DFT results

Crystal; Space group; Case; Theory; Remark; Result; experiment
Ca2RuNiGe2; P-4m2; -; HISS; -; "density of states within about 0.2 eV of the Fermi level 0.382 states/eV per atom; shear modulus (Hill average) 46.82 GPa; Young's modulus (Hill average) 114.3 GPa; elastic constant C11 168.9 GPa; elastic constant C12 45.67 GPa; elastic constant C13 46.71 GPa"; -
TiNiCoAl; F-43m; -; SCAN; doubtful: a missing or small moment may come from starting with too little spin, or none; "density of states within about 0.2 eV of the Fermi level 0.854 states/eV per atom; mean Fermi velocity 2.864 10⁵ m/s"; -
Ta2SiC; P6_3/mmc; in the unit cell of Ta2GaC; DFT (PBEsol); -; density of states within about 0.2 eV of the Fermi level 0.490 states/eV per atom; -
ordered Ba0.5Ca0.5Ag2Si2; Cmmm; -; hybrid DFT (HSE06); -; "density of states within about 0.2 eV of the Fermi level 0.254 states/eV per atom; shear modulus (Hill average) 42.89 GPa; Young's modulus (Hill average) 107.4 GPa; Poisson's ratio (Hill average) 0.252; longitudinal speed of sound in a polycrystal 4.717 km/s; transverse speed of sound in a polycrystal 2.716 km/s"; -
Ni5SiAs; P4/mmm; -; hybrid DFT (HSE06); -; density of states within about 0.2 eV of the Fermi level 0.370 states/eV per atom; -
CaZn2Al2; P4/nmm; -; DFT (r2SCAN); doubtful; density of states within about 0.2 eV of the Fermi level 0.307 states/eV per atom; -
Y2ScAg; P4mm; in the unit cell of Y2ScZn; DFT (PBEsol); -; "density of states within about 0.2 eV of the Fermi level 1.460 states/eV per atom; mean Fermi velocity 2.285 10⁵ m/s; Drude plasma energy (mean over directions) 3.357 eV; Drude plasma energy (in the basal plane) 3.706 eV; Drude plasma energy (along c) 2.516 eV; resistivity times mean free path, ρλ (mean over directions) 12.62 10⁻¹⁶ Ω m²"; -
TbGeBi; Cmcm; -; DFT (r2SCAN); -; "density of states within about 0.2 eV of the Fermi level 0.470 states/eV per atom; spin polarisation near the Fermi level -25.73 %; largest spin moment on one atom 5.967 μB"; -
Cu3Al2; I4/mmm; -; DFT (PBEsol); -; "density of states within about 0.2 eV of the Fermi level 0.246 states/eV per atom; Drude plasma energy (mean over directions) 7.296 eV; Drude plasma energy (in the basal plane) 7.583 eV; Drude plasma energy (along c) 6.686 eV; resistivity times mean free path, ρλ (mean over directions) 9.792 10⁻¹⁶ Ω m²; resistivity times mean free path, ρλ (in the basal plane) 9.004 10⁻¹⁶ Ω m²"; -
V3S5Se; P3m1; -; PBEsol+SOC; -; "density of states within about 0.2 eV of the Fermi level 0.581 states/eV per atom; largest spin moment on one atom 0.701 μB; largest orbital moment on one atom, in size 0.015 μB"; -
CaAl2GaSi; I4mm; -; DFT (PBEsol); -; density of states within about 0.2 eV of the Fermi level 0.447 states/eV per atom; -
TaHf2W3; P4/mmm; -; DFT (r2SCAN); -; density of states within about 0.2 eV of the Fermi level 1.243 states/eV per atom; -
Sc2Zr2CoNiZn2; I4mm; at 8 GPa; DFT-LDA; doubtful: the average over energy may be far from the value at the Fermi level itself, and can even change the other way; density of states within about 0.2 eV of the Fermi level 0.824 states/eV per atom; -
delta-Pd2Al3; -; -1% isotropic strain within the (11-20) plane; hybrid DFT (HSE06); -; "density of states within about 0.2 eV of the Fermi level 0.205 states/eV per atom; energy relative to the unstrained cell 2.866 meV/atom; mean in-plane stress, positive in tension -2.946 GPa"; -
La2AuSi; Pmmm; -; hybrid DFT (HSE06); -; "density of states within about 0.2 eV of the Fermi level 0.457 states/eV per atom; mean Fermi velocity 5.064 10⁵ m/s; shear modulus (Hill average) 18.64 GPa; Young's modulus (Hill average) 51.06 GPa; Poisson's ratio (Hill average) 0.370; longitudinal speed of sound in a polycrystal 3.362 km/s"; -
Y3Co2Ga; P4/mmm; biaxially strained by -2.25% in the (001) plane, cell otherwise fixed; DFT-LDA; -; "density of states within about 0.2 eV of the Fermi level 0.668 states/eV per atom; spin polarisation near the Fermi level 2.84 %; largest spin moment on one atom 0.480 μB"; -
gamma-TiAl; P4/mmm; -2% uniaxial strain along [001]; DFT (r2SCAN); -; "density of states within about 0.2 eV of the Fermi level 0.807 states/eV per atom; mean Fermi velocity 4.046 10⁵ m/s; energy relative to the unstrained cell 2.506 meV/atom; uniaxial stress, positive in tension -2.438 GPa"; -
Ti3IrRhIn3; P-6; -; vdW-DF-cx; doubtful: the average over energy may be far from the value at the Fermi level itself, and can even change the other way; density of states within about 0.2 eV of the Fermi level 0.503 states/eV per atom; -
ordered Mg0.4Cd0.6Te; R-3m; -; DFT (PBEsol); -; density of states within about 0.2 eV of the Fermi level 0.326 states/eV per atom; -
MoSi2-type Zr2Pd; I4/mmm; sheared by +4.5% between the [110] and [001] axes; DFT-LDA; -; "density of states within about 0.2 eV of the Fermi level 0.660 states/eV per atom; mean Fermi velocity 4.324 10⁵ m/s; energy relative to the unstrained cell 8.361 meV/atom; shear stress 3.150 GPa"; -
Mo6RuAl; Pm-3; -; vdW-DF-cx; doubtful: the average over energy may be far from the value at the Fermi level itself, and can even change the other way; density of states within about 0.2 eV of the Fermi level 1.266 states/eV per atom; -
Cu3In; Pm-3m; -; DFT (PBEsol); -; "density of states within about 0.2 eV of the Fermi level 0.291 states/eV per atom; mean Fermi velocity 11.33 10⁵ m/s; shear modulus (Hill average) 42.16 GPa; Young's modulus (Hill average) 114.3 GPa; elastic constant C11 157.8 GPa; elastic constant C12 118.5 GPa"; -
IrSi (iridium monosilicide); P2_1/c; -; DFT (PBEsol); -; density of states within about 0.2 eV of the Fermi level 0.091 states/eV per atom; -
AuPt3; I4/mmm; -; DFT (PBEsol); -; "density of states within about 0.2 eV of the Fermi level 1.406 states/eV per atom; mean Fermi velocity 3.194 10⁵ m/s; Drude plasma energy (mean over directions) 5.941 eV; Drude plasma energy (in the basal plane) 6.079 eV; Drude plasma energy (along c) 5.657 eV; resistivity times mean free path, ρλ (mean over directions) 6.429 10⁻¹⁶ Ω m²"; -
ordered BaMg0.5Cd1.5Ge2; C222; -; LAK; doubtful; density of states within about 0.2 eV of the Fermi level 0.251 states/eV per atom; -
Mg2ZnNi; P4/mmm; -; TPSS; -; density of states within about 0.2 eV of the Fermi level 0.396 states/eV per atom; -
L12 FePd3; -; -; r²SCAN+SOC; -; "density of states within about 0.2 eV of the Fermi level 0.645 states/eV per atom; largest spin moment on one atom 3.503 μB; largest orbital moment on one atom, in size 0.061 μB"; ordered moment = 3.1 μB (ordered, for Fe)
Zr3TiP2Se4; Pm; -; vdW-DF2; doubtful; density of states within about 0.2 eV of the Fermi level 0.479 states/eV per atom; -
Hf2VCN2; Cm; -; DFT-LDA; -; density of states within about 0.2 eV of the Fermi level 0.698 states/eV per atom; -
Nb2Ga; P-62m; in the unit cell of Nb2Si; hybrid DFT (HSE06); -; density of states within about 0.2 eV of the Fermi level 0.414 states/eV per atom; -
Al4NP2Bi; Pmm2; -; hybrid DFT (HSE06); -; density of states within about 0.2 eV of the Fermi level 0.173 states/eV per atom; -
SrSnN; P4/nmm; -; hybrid DFT (HSE06); -; "density of states within about 0.2 eV of the Fermi level 0.157 states/eV per atom; shear modulus (Hill average) 39.39 GPa; Young's modulus (Hill average) 98.90 GPa; elastic constant C11 90.61 GPa; elastic constant C12 51.59 GPa; elastic constant C13 32.21 GPa"; -